At the OFR2 level, Si incorporated on the As sublattice (Si_{As}) (site 1 of 3) in Ga5PAs3Sb (space group R3m) (sublattice concentration 1/12) (remark: doubtful: it includes the strain energy of another functional's geometry) shows a substitution energy of 0.98 eV.
At the MACE-MPA-0 (machine-learned potential) level, Cl incorporated on the Se sublattice (Cl_{Se}) in Cd8SeTe7 (space group P3m1) (sublattice concentration 1/4) shows a substitution energy of -0.11 eV.
At the DFT (PBEsol) level, Gd incorporated on the Y sublattice (Gd_{Y}) in YTaN2 (space group P63/mmc) (sublattice concentration 1/8) shows a substitution energy of 0.25 eV.
At the MACE-MPA-0 (machine-learned potential) level, As substituting for C in RbAgC2 (space group P4/mmm) (1 in 16) shows a substitution energy of 1.11 eV.
At the DFT-LDA level, Se incorporated on the Te sublattice (Se_{Te}) (site 1 of 7) in Bi3Sb3S2Te7 (space group P1) (sublattice concentration 1/14) (remark: doubtful: it includes the strain energy of another functional's geometry) shows a substitution energy of -0.29 eV.
According to DFT (PBEsol), F incorporated on the O sublattice (F_{O}) (site 2 of 2) in a sheet of MoO2Cl2 (sublattice concentration 1/8) has a substitution energy of -0.55 eV.
At the MACE-MPA-0 (machine-learned potential) level, Ga incorporated on the B sublattice (Ga_{B}) in a sheet of AgBSe2 (sublattice concentration 1/8) shows a substitution energy of -0.86 eV.
According to HSE06 hybrid DFT, Pt incorporated on the Sn sublattice (Pt_{Sn}) in stannite-type Cu2ZnSnSe4 (sublattice concentration 1/4) (remark: doubtful: it includes the strain energy of another functional's geometry) has a substitution energy of 2.34 eV.
At the PET-OMat-S (machine-learned potential) level, Pt incorporated on the Fe sublattice (Pt_{Fe}) (site 2 of 2) in Mn3Fe4 (space group R3) (sublattice concentration 1/20) shows a substitution energy of -0.14 eV.
According to mBEEF, Sr incorporated on the K sublattice (Sr_{K}) in K2ScRuO6 (space group Fm-3m) (sublattice concentration 1/8) (remark: doubtful: it includes the strain energy of another functional's geometry) has a substitution energy of -4.07 eV.
At the PET-OMat-S (machine-learned potential) level, Cd incorporated on the Ga sublattice (Cd_{Ga}) (site 1 of 2) in AgAuGa2Se4 (space group I-4) (sublattice concentration 1/10) shows a substitution energy of 0.37 eV.
At the r2SCAN+rVV10+SOC level, As incorporated on the P sublattice (As_{P}) in SrGaP (space group Pnma) (sublattice concentration 1/8) (remark: doubtful: it includes the strain energy of another functional's geometry) shows a substitution energy of 0.00 eV.
At the DFT (PBEsol) level, Bi incorporated on the Te sublattice (Bi_{Te}) (next to 2 Cd and 2 Hg) in Cd5Hg3Se6Te2 (space group P1) (sublattice concentration 1/4) (remark: doubtful) shows a substitution energy of 1.46 eV.
According to DFT (PBEsol), Bi incorporated on the Pt sublattice (Bi_{Pt}) in Pt3In2 (space group P63/mmc) (sublattice concentration 1/24) has a substitution energy of 2.02 eV.
At the HSE06 hybrid DFT level, Ge incorporated on the Si sublattice (Ge_{Si}) (site 2 of 3) in VNi2Si3 (space group R3m) (sublattice concentration 1/12) shows a substitution energy of 0.45 eV.
According to r2SCAN meta-GGA, Mo incorporated on the Sc sublattice (Mo_{Sc}) (site 1 of 2) in Sc2S3 (space group Fddd) (sublattice concentration 1/16) has a substitution energy of 4.00 eV.
At the BEEF-vdW level, In substituting for Ag in SrMg9Ag2 (space group P6/mmm) (1 in 12) (remark: doubtful: it includes the strain energy of another functional's geometry) shows a substitution energy of 0.12 eV.
At the DFT (PBEsol) level, P substituting for O (next to 2 Ge) in Ba2CuGe2O7 (space group P-421m) (1 in 28) (remark: doubtful) shows a substitution energy of 5.31 eV.
At the HSE06 hybrid DFT level, Ga incorporated on the Mg sublattice (Ga_{Mg}) (site 1 of 2) in Mg2HfZrN4 (space group P2/m) (sublattice concentration 1/8) shows a substitution energy of 2.92 eV.
At the DFT (PBEsol) level, Hf incorporated on the Nb sublattice (Hf_{Nb}) in Ta2NbMo5 (space group I4/mmm) (sublattice concentration 1/4) shows a substitution energy of 0.30 eV.
According to r2SCAN meta-GGA, Ag incorporated on the Au sublattice (Ag_{Au}) (14-fold site) in BaAu8Zn4 (space group C2/m) (sublattice concentration 1/16) has a substitution energy of 0.14 eV.
At the r2SCAN meta-GGA level, B incorporated on the C sublattice (B_{C}) (site 1 of 2) in RuC4O4 (space group Ibam) (sublattice concentration 1/16) (remark: doubtful: it includes the strain energy of another functional's geometry) shows a substitution energy of -0.06 eV.
At the OFR2 level, Cd incorporated on the Zn sublattice (Cd_{Zn}) (site 4 of 7) in Zn7S4Se3 (space group Cm) (sublattice concentration 1/14) (remark: doubtful: it includes the strain energy of another functional's geometry) shows a substitution energy of 0.45 eV.
According to r2SCAN meta-GGA, Mn substituting for Co in YbCo2 (space group Fd-3m) (1 in 16) (remark: doubtful: it includes the strain energy of another functional's geometry) has a substitution energy of 0.00 eV.
At the HSE06 hybrid DFT level, Bi substituting for Mo in Ti4MoC4N (space group R-3m) (1 in 4) shows a substitution energy of 8.28 eV.
At the SevenNet-l3i5 (machine-learned potential) level, Sn incorporated on the Ga sublattice (Sn_{Ga}) (site 2 of 2) in Ga3Al4BN8 (space group Cm) (sublattice concentration 1/12) shows a substitution energy of 2.37 eV.
According to DFT-LDA, Al incorporated on the Ga sublattice (Al_{Ga}) in InGaSSe (space group C2/m) (sublattice concentration 1/6) (remark: doubtful: it includes the strain energy of another functional's geometry) has a substitution energy of -0.57 eV.
According to PET-OMat-S (machine-learned potential), Ta incorporated on the Ti sublattice (Ta_{Ti}) in L12 TiCo3 (sublattice concentration 1/8) has a substitution energy of 0.13 eV.
At the DFT (PBEsol) level, In substituting for Ti in MoSi2-type Ti2Pd (space group I4/mmm) (1 in 18) shows a substitution energy of 0.26 eV.
According to HSE06 hybrid DFT, Si incorporated on the O sublattice (Si_{O}) (4-fold site) in CaIrO3-type MgGeO3 (sublattice concentration 1/30) has a substitution energy of 8.50 eV.
According to AM05, Cd incorporated on the Al sublattice (Cd_{Al}) in PtAuAl4 (space group P4/mmm) (sublattice concentration 1/16) (remark: doubtful: it includes the strain energy of another functional's geometry) has a substitution energy of 0.92 eV.
At the r2SCAN meta-GGA level, Cl substituting for Te (site 2 of 4) in Cd3STe2 (space group P1) (1 in 8) shows a substitution energy of -0.02 eV.